{"compound": "wolframite-type gallium niobate", "system": "(010) facet, 5.6 Å thick film", "method": "HSE06", "remark": "doubtful: the cells may differ in a second way, such as a distortion that only some of them made, so their differences needn't come from the stated change", "ionization energy [eV]": 8.5}
{"compound": "monoclinic Hf3Zr2S8Te2", "space_group": "Cm", "system": "isolated sheet, thickness 1 layer", "method": "vdW-DF-C09", "ionization energy [eV]": 5.2}
{"compound": "monoclinic hafnium oxide", "space_group": "C2/m", "system": "(001) facet, 8.1 Å thick film", "method": "TM", "ionization energy [eV]": 8.1}
{"compound": "orthorhombic Cu2CdSiS2Te2", "space_group": "Fmm2", "system": "(110) facet, 8.6 Å thick film", "method": "HSEsol", "ionization energy [eV]": 5.9}